First-principles data

We ran DFT (r2SCAN) on Hf substituting for Zr in alpha-Zr in P63/mmc (6.25% Hf) and found that its lattice constant a is 3.239 Å, its c-axis lattice parameter is 5.155 Å, its average distance from the dopant site to its 12 nearest neighbors is 3.202 Å and its change in average atomic volume is -0.346 %.

We ran r2SCAN+D3(BJ) on iodine-site selenium in demicheleite-(I) (BiSI) (1 of 8 replaced) and found that its lattice constant a is 8.574 Å, its b-axis lattice constant is 4.169 Å, its c-axis lattice parameter is 10.28 Å, its average distance from the dopant site to its 2 nearest neighbors is 2.932 Å and its change in average atomic volume is -1.540 %.